formula	symmetry	method	remark	formation energy [eV per atom]
Zr2AgGa	P4/mmm	HSE06 hybrid DFT	-	-0.3
Mg2NBr	R3m	DFT-LDA	doubtful: it includes the strain energy of another functional's geometry	-1.2
HfNbN2	P-3m1	LAK	-	-1.4
alpha-Ga4GeO8	C2/m	DFT (PBEsol)	-	-1.9
MoPt2Au2	P-3m1	SevenNet-l3i5 (machine-learned potential)	-	-0.1
VNi2Al	Fm-3m	AM05	-	-0.4
InGaPSb	Pm	PET-OMat-S (machine-learned potential)	-	-0.2
Tl2SnHg2Te4	C2/m	MS0	doubtful: it includes the strain energy of another functional's geometry	-0.2
W2VSi2C5	P3m1	optB88-vdW	-	0.2
Ti5Ru4Al	P4/mmm	SCAN+rVV10	doubtful: it includes the strain energy of another functional's geometry	-0.8
BeZnSe2	Pna2_1	r2SCAN+D3(BJ)	doubtful: it includes the strain energy of another functional's geometry	-0.9
La2CF2	P-3m1	WC	doubtful: it includes the strain energy of another functional's geometry	-2.4